Simulation summary

Task: estimate the harmonic transition-state theory on RPBE//rev-vdW-DF2 result for CO* → C* + O* on O-precovered Ru(10-15) (14.8 O/nm²) (A = 1.35 nm²) (remark: the surface itself rearranges; the layer rearranges into a higher form than its reference, and a lower one may exist; the barrier may be too high, as the path starts above the reactants' lowest state; the search may have missed a lower arrangement of the layer).
Answer: lg(k_rev/s⁻¹) at 300 °C, site-normalised, unit coverages 8.8

Task: estimate the rev-vdW-DF2 result for N adatom on Co/Si-terminated CoSi(100).
Answer: Bader charge on the adsorbate (net) -1.89 e, Δφ on adsorption at 1.17 nm² per adsorbate 0.10 eV and ω_max of the adsorbate (harmonic) 711 cm-1

Task: estimate the rev-vdW-DF2//r2SCAN+rVV10 result for the etch step (*Si)2SiF2 + HF(g) + H2O(g) → (*Si)SiF3 + *SiH + H2O(g) (HF breaking the Si-Si back bond, with H2O as the proton's relay; once the site has reacted with 1 HF) on dimer-reconstructed Si(100)-(2×1) surface with each dimer atom capped by one H (cell area 1.18 nm²) (remark: not checked against measurements).
Answer: pre-reaction coadsorption energy of both molecules, negative when bound -0.74 eV, overall reaction energy, separated reactants to separated products -1.11 eV, energy of the adsorbed product state with respect to the separated reactants -1.18 eV and E_des(product) 0.08 eV

Task: estimate the transition-state theory with Eckart tunneling on ωB97M-V//ωB97X-D3(BJ) result for the gas-phase ligand exchange SiBr4 + AlH(CH3)2 → SiHBr3 + Al(CH3)2Br (remark: not checked against measurements; overstated, as the saddle lies below the reactants).
Answer: log10 of the high-pressure-limit rate constant (cm³ molecule⁻¹ s⁻¹) at 100 °C -14.9, log10 of the high-pressure-limit rate constant (cm³ molecule⁻¹ s⁻¹) at 200 °C -14.9, log10 of the high-pressure-limit rate constant (cm³ molecule⁻¹ s⁻¹) at 300 °C -14.9 and log10 of the high-pressure-limit rate constant (cm³ molecule⁻¹ s⁻¹) at 400 °C -14.9

Task: estimate the HSE06-D3(BJ)//r2SCAN+rVV10 result for (cyclopentadienyl)tris(dimethylamido)hafnium adsorbed on a full inhibitor layer of aniline (bound by aniline + OH* → C6H6N* + H2O; 4.2 per nm²) on amorphous HfO2 surface bearing 6.7 OH groups per nm² (supercell area of 1.19 nm²) (remark: not checked against measurements; one patch of a glass that a learned potential made).
Answer: molecular adsorption energy (negative if bound) -0.79 eV

Q: What does DFT (LDA) give for a SrTiO3–SrZrO3 perovskite superlattice with (111) orientation (2 and 2 cation planes in turn, stress-free, space group Pc, pseudocubic axes a ≤ b ≤ c, single domain at 0 K and fixed strain) (remark: the same calculation in r2SCAN+rVV10 missed its lab check; omits the quantum motion that keeps real SrTiO3 non-polar)?
A: The Tr(ε_static)/3 is 94.4, the static dielectric constant along the stacking direction is 70.8, the static dielectric constant ε0 in the a direction is 92.8, the static dielectric constant along b is 95.1 and the static dielectric tensor component εcc is 95.1.

Task: estimate the LAK on r2SCAN geometries result for a Ga atom (bonded to 4 O; 3.59 Å from the defect) at an O vacancy (charge 0; the missing O was bonded to 3 In; nearest metals In at 1.7 Å, In at 1.8 Å, In at 2.2 Å, In at 3.2 Å and Ga at 3.6 Å) in amorphous In-Ga-Zn-O (In:Ga:Zn = 3:1:1) (remark: such values missed their lab check; a learned potential made the glass).
Answer: C_Q(⁷¹Ga) -18.0 MHz

Q: What does r2SCAN ΔSCF give for an oxygen–tin divacancy (v_O–v_Sn) in romarchite (tin monoxide) (charge 0, atom: O with 3 Sn at 2.09 to 2.13 Å, 2.5 Å from the defect) (remark: such values missed their lab check)?
A: The O 1s core-level shift relative to the perfect crystal is -0.37 eV, the initial-state component of the oxygen 1s XPS chemical shift, referenced to the defect-free host is -0.54 eV and the final-state contribution to the O 1s core-level shift relative to the perfect crystal is 0.17 eV.